DFT results

Calculations on Ga2Al3P4As (space group Imm2) with r²SCAN yield a lattice constant a of 3.893 Å, a lattice parameter b of 3.894 Å and a c-axis length of 27.50 Å. Calculations on the iron gallium germanide Fe6GaGe (space group P-6m2) with r²SCAN yield a lattice constant a of 5.164 Å and a c-axis length of 4.221 Å. Calculations on Y5S6 (space group C2/m) with r²SCAN yield a lattice constant a of 6.767 Å, a lattice parameter b of 11.70 Å and a c-axis length of 6.738 Å. With r2SCAN+rVV10, we obtain for Mn2SCl2 (space group C2/m) a lattice constant a of 6.308 Å, a lattice parameter b of 3.652 Å and a c-axis length of 8.795 Å. Calculations on a Cr-for-vanadium substitution in a sheet of HfVS2Se2 (1 in 6) with r²SCAN yield a lattice constant a of 3.546 Å, a lattice parameter b of 6.125 Å, a thickness d from the bottommost to the topmost atom of 3.132 Å, an average distance from the dopant site to its 6 nearest neighbors of 2.508 Å and a per-atom area change ΔA/A0 of -0.020 %. With r²SCAN, we obtain for a Pd-for-Pt substitution in Ru2PtCuAl2 intermetallic (space group P4/mmm) (1 in 4) a lattice constant a of 3.014 Å, a c-axis length of 8.830 Å, an average distance from the dopant site to its 14 nearest neighbors of 2.815 Å and a change in average atomic volume of -0.025 %. With r²SCAN, we obtain for Hf2Au3Cu intermetallic (space group P4mm) a lattice constant a of 3.494 Å, a c-axis length of 8.634 Å, a calculated density of 15.94 g/cm^3, a mean distance to the closest neighbouring atom of 2.794 Å and a min. internuclear distance of 2.725 Å. Calculations on a Fe-for-Mo substitution (next to 4 Mo and 4 W) in WMo3 intermetallic (space group Fm-3m) (16.7% Fe) with r²SCAN yield a lattice constant a of 6.257 Å, an average distance from the dopant site to its 8 nearest neighbors of 2.706 Å and a change in average atomic volume of -2.521 %. With r²SCAN, we obtain for a Ga-for-Sn substitution (next to 4 S and 2 Te) in Sn3PtS6Te2 (space group Cm) (1 in 12) a lattice constant a of 12.79 Å, a lattice parameter b of 7.670 Å, a c-axis length of 7.413 Å, an average distance from the dopant site to its 6 nearest neighbors of 2.624 Å and a change in average atomic volume of -1.605 %. Calculations on an Au-for-Pt substitution in Nb6PtAg intermetallic (space group Pm-3) (1 in 4) with r²SCAN yield a lattice constant a of 5.202 Å, an average distance from the dopant site to its 12 nearest neighbors of 2.915 Å and a change in average atomic volume of 0.373 %. Calculations on Ga4GeSb2Se (space group I-42m) with r²SCAN yield a lattice constant a of 5.946 Å and a c-axis length of 11.91 Å. Calculations on VCo7 intermetallic (space group P-6m2) with r²SCAN (remark: doubtful) yield a lattice constant a of 4.994 Å and a c-axis length of 4.017 Å.